Calculated properties

compound  space group  method  result
zirconium rhodium boride Zr$_2$RhB$_6$  Pbam, No. 55  r2SCAN meta-GGA  mean Bader charge (Zr) 1.78 e; mean Bader charge (Rh) -0.22 e; mean Bader charge (B) -0.56 e
lithium manganese indium chloride LiMnInCl$_6$  P4$_2$nm, No. 102  r²SCAN+U  mean Bader charge (Li) 0.92 e; mean Bader charge (Mn) 1.48 e; mean Bader charge (In) 1.77 e; mean Bader charge (Cl) -0.69 e
C$_{10}$H$_{16}$N$_{10}$S$_2$Zn  C2/c, No. 15  r²SCAN+rVV10  mean Bader charge (Zn) 1.31 e; mean Bader charge (C) 0.53 e; mean Bader charge (N) -0.97 e; mean Bader charge (H) 0.17 e; mean Bader charge (S) 0.22 e
VW5Mo6  Immm  r2SCAN meta-GGA  mean Bader charge (V) 0.82 e; mean Bader charge (W) -0.12 e; mean Bader charge (Mo) -0.04 e
Ta-Fe-Ni-Al compound TaFeNiAl  F$\bar{4}$3m, No. 216  r2SCAN meta-GGA  mean Bader charge (Ta) 0.99 e; mean Bader charge (Fe) -1.28 e; mean Bader charge (Ni) -1.28 e; mean Bader charge (Al) 1.56 e
Ba-Sr-Au compound BaSr$_2$Au$_9$  R$\bar{3}$m, No. 166  r2SCAN meta-GGA  mean Bader charge (Ba) 1.38 e; mean Bader charge (Sr) 1.41 e; mean Bader charge (Au) -0.47 e
Cs5NiAs2  Cmcm  r²SCAN+rVV10  mean Bader charge (Cs) 0.64 e; mean Bader charge (Ni) -0.25 e; mean Bader charge (As) -1.48 e
Ag6Au5Sn  Immm  r2SCAN meta-GGA  mean Bader charge (Ag) 0.16 e; mean Bader charge (Au) -0.30 e; mean Bader charge (Sn) 0.56 e